{"compound": "LaPdAuAg intermetallic", "space_group": "R3m", "method": "mBEEF", "atomic volume [Å^3/atom]": 22.2}
{"compound": "Pb5Te3SSe", "space_group": "Cm", "method": "HSE06", "D_calc [g/cm³]": 7.918, "average nearest-neighbour interatomic distance [Å]": 3.022, "length of lattice vector a [Å]": 14.85, "b-axis length [Å]": 4.475, "c-axis length [Å]": 11.06, "conventional-cell β [°]": 119.1}
{"compound": "Lu6TeS12", "space_group": "R-3", "method": "r2SCAN", "remark": "doubtful", "density of states N(E) averaged over approximately EF ± 0.4 eV [states/eV per atom]": 0.346}
{"compound": "barium gold arsenide Ba2AuAs", "space_group": "R-3m", "method": "WC", "calculated band gap [eV]": 0.56}
{"compound": "LiHfPtAl intermetallic", "space_group": "F-43m", "method": "DD-RSH-CAM", "calculated band gap [eV]": 1.53}
{"compound": "Hg2TeSe", "space_group": "Pmn21", "method": "LDA", "remark": "doubtful: it relaxed to a cell whose proportions differ from the given one's by over 8%", "atomic volume [Å^3/atom]": 28.1}
{"compound": "sodium scandium lead oxide NaScPb2O6", "space_group": "R3", "method": "r2SCAN", "electron effective mass m* [m₀]": 0.41}
{"compound": "RbPBr6", "space_group": "C2/m", "system": "(001)-plane biaxial strain: -1.5%", "method": "LDA", "remark": "without LO-TO splitting", "highest phonon wavenumber at q = 0 (without LO–TO splitting) [cm-1]": 367}
{"compound": "BaSr3AsBiO", "space_group": "I4mm", "method": "PBEsol", "bulk modulus K [GPa]": 41}
{"compound": "barium oxide BaO", "space_group": "P63/mmc", "method": "PBEsol", "total (electronic + ionic) dielectric constant": 27.4, "experiment": "BaO (rocksalt, Fm-3m): static permittivity = 34"}
{"compound": "strontium rhodium fluoride SrRhF6", "space_group": "R-3", "method": "HSE06", "remark": "doubtful: it relaxed to a cell whose proportions differ from the given one's by over 8%", "single-crystal elastic constant C44 [GPa]": 15.87, "largest local spin magnetic moment μ_spin [μ_B]": 0.689, "νH": -0.007, "longitudinal sound velocity vl (polycrystalline) [km/s]": 2.238, "transverse sound velocity vt of the polycrystalline aggregate [km/s]": 1.588, "θD from the mean sound velocity [K]": 195.0}
{"compound": "Ta2NbMo3C3", "space_group": "P3m1", "method": "PBEsol", "single-crystal elastic constant C33 [GPa]": 499.3, "single-crystal elastic constant C44 [GPa]": 133.1, "νH": 0.257, "longitudinal sound velocity vl (polycrystalline) [km/s]": 6.589, "transverse sound velocity vt of the polycrystalline aggregate [km/s]": 3.767, "θD from the mean sound velocity [K]": 530.8}
{"compound": "half-Heusler MgPtSb", "space_group": "F-43m", "system": "(110)-plane biaxial strain: -0.5%", "method": "LAK", "density of states N(E) averaged over approximately EF ± 0.2 eV [states/eV per atom]": 0.392, "Fermi-surface average of vF [10⁵ m/s]": 8.445, "ΔE vs. the undeformed cell [meV atom⁻¹]": 0.519, "average in-plane normal stress (+ tensile, − compressive) [GPa]": -0.801}
{"compound": "calcium zinc oxide Ca2ZnO3", "space_group": "Cmc21", "method": "rigid-ion Morse (force field)", "bulk modulus K [GPa]": 98}
{"compound": "MgHg3STe3", "space_group": "Amm2", "method": "PET-OMat-S (machine-learned potential)", "atomic volume [Å^3/atom]": 33.7}
{"compound": "rubidium calcium cadmium arsenide Rb2CaCdAs2", "space_group": "P-4m2", "method": "r2SCAN", "calculated band gap [eV]": 0.98}
{"compound": "potassium rubidium fluoride K3RbF4", "space_group": "Cmmm", "method": "PBEsol", "bulk modulus K [GPa]": 32}
{"compound": "lanthanum rhodium phosphide LaRhP", "space_group": "P63/mmc", "method": "r2SCAN", "isotropically averaged Drude plasma energy [eV]": 4.509, "basal-plane Drude plasma energy ħω_p [eV]": 5.303, "ωp ∥ c [eV]": 2.183, "direction-averaged ρλ [10⁻¹⁶ Ω m²]": 12.57, "in-plane ρλ product [10⁻¹⁶ Ω m²]": 9.747, "ρ × λ parallel to the c axis [10⁻¹⁶ Ω m²]": 29.81}
{"compound": "magnesium molybdenum oxide MgMo2O4", "space_group": "Fd-3m", "system": "under 6 GPa", "method": "r2SCAN+SOC", "calculated band gap [eV]": 0.00}
{"compound": "cadmium bromide CdBr3", "space_group": "C2", "method": "WC", "atomic volume [Å^3/atom]": 35.1}
{"compound": "LuScCF2", "space_group": "C2/m", "method": "r2SCAN+SOC", "remark": "doubtful: it includes the strain energy of another functional's geometry", "formation enthalpy [eV per atom]": -2.68}
{"compound": "ScNi4Au", "space_group": "F-43m", "system": "+1.2% uniaxial strain along [111]", "method": "r2SCAN", "wavenumber of the lowest-lying optical phonon at the Brillouin zone centre (negative if imaginary) [cm-1]": 112.7}
{"compound": "Mg2SeTe", "space_group": "P3m1", "method": "rMS-RPBEl", "atomic volume [Å^3/atom]": 31.0}
{"compound": "Y2S2Se", "space_group": "Immm", "method": "HSEsol", "calculated direct band gap [eV]": 3.082}
{"compound": "cesium indium gallium selenide Cs2InGaSe4", "space_group": "C2", "method": "r2SCAN+SOC", "ΔE_mix vs. C2/c CsInSe2 and C2/c CsGaSe2 [meV atom⁻¹]": 4.758}
{"compound": "tantalum niobium molybdenum silicide TaNbMoSi6", "space_group": "P2", "method": "HSE06", "formation enthalpy [eV per atom]": -0.54}
{"compound": "sodium silver gallium chloride NaAg2GaCl6", "space_group": "R3", "method": "r2SCAN", "wavenumber of the lowest-lying optical phonon at the Brillouin zone centre (negative if imaginary) [cm-1]": 34.76}
{"compound": "β-PbO2", "space_group": "P42/mnm", "system": "(110)-plane biaxial strain: +1.5%", "method": "LDA (VWN)", "calculated band gap [eV]": 0.00, "experiment": "unstrained PbO2 (β, P42/mnm): optical gap = 1.7 eV"}
{"compound": "B2Al4AsSb5", "space_group": "P3m1", "system": "[0001]–[1-100] shear strain: +2.25%", "method": "r2SCAN", "remark": "doubtful: the gap is so narrow that the bands may be crossed or inverted", "calculated band gap [eV]": 0.02}
{"compound": "YNi4Al intermetallic", "space_group": "Cmmm", "method": "r2SCAN", "remark": "without LO-TO splitting", "highest phonon wavenumber at q = 0 (without LO–TO splitting) [cm-1]": 394}
{"compound": "GaAlBN3", "space_group": "Imm2", "method": "PBEsol", "transverse sound velocity vt of the polycrystalline aggregate [km/s]": 5.647, "θD from the mean sound velocity [K]": 894.3, "orientationally averaged effective hole mass (harmonic average) [m₀]": 0.621}
{"compound": "Ba4Tl3InBi2As2", "space_group": "Cm", "method": "SOGGA", "remark": "doubtful: it includes the strain energy of another functional's geometry", "formation enthalpy [eV per atom]": -0.62}